Q: What does DFT-LDA give for Ni substituting for Co (next to 8 Co and 4 Pd) in Co5Pd3 (space group I4/mmm) (1 in 20) (remark: doubtful: it includes the strain energy of another functional's geometry)?
A: The energy of substitution is -0.1 eV.

Task: estimate the DFT (r2SCAN) result for Gd substituting for Y in AlB2-type YB2 (space group P6/mmm) (1 in 18).
Answer: energy of substitution 0.4 eV